Computed values

rhombohedral Bi2Sn2TeCl5 (space group R-3m) / r2SCAN+rVV10 / crystallographic density Dx 5.21 g/cm3 / crystal binding energy relative to isolated atoms 2.99 eV/atom / density of states at the Fermi energy 0.011 per eV per atom
tetragonal Ni4MnO5 (space group I4/mmm) / r2SCAN+U / crystallographic density Dx 6.45 g/cm3 / formation energy with respect to competing phases 22 meV per atom